Calculated properties

## Ca adsorbed on free-standing single-layer 2H-WS2
rev-vdW-DF2 results
remark: depends on the cell's size; not checked against measurements
binding energy of the free neutral atom to the sheet (positive if bound): 1.12 eV